1. N on O's site with added H near the interface of amorphous HfO2 on amorphous In3GaZn2O8, 6.4 Å into the amorphous In3GaZn2O8 from interface 1: HSE06 (remark: one site in one model; includes a wider rearrangement of the stack; its depth differs with its charge; the passivant doesn't stay bonded at the defect; not checked against measurements) hydrogen binding energy with respect to interstitial H 6.3 Å into amorphous In3GaZn2O8 (positive = bound), Fermi level at the valence-band maximum of amorphous In3GaZn2O8 -0.71 eV, binding energy (positive if bound) relative to interstitial H 6.3 Å into the amorphous In3GaZn2O8, Fermi level at mid-gap of amorphous In3GaZn2O8 -0.09 eV